First-principles data

Crystal	Space group	System	Theory	Surface energy [J/m²]
CoFeO₅P(001) surface	Pnma	2 O termination above Fe	r2SCAN+U	0.8
Pt₃MnCa₂(0001) surface	R3̄m	a half-occupied layer of Mn termination above Ca	r2SCAN	1.3
Sc₂Te₅O₁₃(021) surface	P1̄	2 O termination above Sc₂Te₃O₇	r2SCAN+rVV10	0.8
Zr₃N(100) surface	Cmme	Zr₃N termination above Zr₃N	r2SCAN	1.6
Nb₅Sr₅O₁₇(010) surface	Pnnm	O termination above Sr	r2SCAN	0.5
RuMo₂B₂(100) surface	Pnnm	Mo termination above RuB₂	r2SCAN	3.2
CsCd4As3	P4/mmm	(102) surface, ending in Cd over Cd and As	r2SCAN+rVV10	0.5
Pb₄AuRb₃(110) surface	Pmmn	a half-occupied layer of Rb termination above Rb and Pb	r2SCAN	0.2
TeSe₂(0001) surface	R3̄m	Se termination above Te	r2SCAN+rVV10	0.1
RhSr₂F₈(201̄) surface	C2/m	F termination above F and Sr	r2SCAN	0.4
V₂CrS₄(201̄) surface	C2/m	S termination above VS	r2SCAN	0.4
CdNi₄Pr(100) surface	F4̄3m	a half-occupied layer of Cd termination above 2 Ni	r2SCAN	1.6
CoSi₂(100) surface	Cmce	a half-occupied layer of Si termination above Co	r2SCAN	2.4
Al₁₃Ba₇(0001) surface	P3̄m1	a half-occupied layer of Ba termination above Al	r2SCAN	0.5
VTaO₄(110) surface	I4₁md	2 O termination above TaV	r2SCAN+U	1.3
Ta2W	I4/mmm	(101) surface, ending in Ta over W	r2SCAN	3.3
Pd₂YGe(100) surface	Pnma	Y termination above Ge	r2SCAN	1.4
VSe(112̄0) surface	P6₃/mmc	Se termination above V	r2SCAN	1.1
NiYSi(101) surface	Pnma	Y termination above NiYSi	r2SCAN	1.1
kyawthuite (BiSbO₄)	C2/c	(111̄) surface, O termination above Bi and O	r2SCAN	0.8
C₇H₆CuMo₂N₄O₇(011) surface	P1̄	O (out of OH₂) termination above 2 H (out of OH₂) and N	r2SCAN+rVV10	0.4
Eu₂Ge(101) surface	Pnma	Ge termination above Eu	r2SCAN	0.8
IrRuO₄(110) surface	I4₁md	2 O termination above RuIr	r2SCAN	2.0
CoGe₂(001) surface	Cmce	a half-occupied layer of Ge termination above Ge	r2SCAN	1.5
CdCu₂SiSeS₃(010) surface	Cm	Cu termination above S	r2SCAN	0.6
HgCu₂SiTe₃Se(010) surface	Cm	CuTe termination above HgSiTeSe	r2SCAN+rVV10	0.6
Pd₂Mn(100) surface	Pnma	MnPd termination above Pd	r2SCAN	1.8
BeZnTe₂(101) surface	I4̄2d	a half-occupied layer of Te termination above Zn	r2SCAN+rVV10	0.8
In₂CuPS₂(100) surface	I4̄m2	In2CuPS2 termination above In2CuPS2	r2SCAN	0.6
CsOH·3H₂O(001) surface	P2₁/c	H termination above H	r2SCAN+rVV10	0.3
RuTmGe(101) surface	Pnma	TmGe termination above Tm	r2SCAN	1.3
Cu₄Zr₃Si₄(121) surface	Immm	Cu termination above Si	r2SCAN	1.6